Simulation summary

r²SCAN+U gives Co2Mn4O11 (space group C2/c) a bulk modulus B of 234 GPa.
r2SCAN gives TlBa2F7 (space group P21/c) a bulk modulus B of 61 GPa.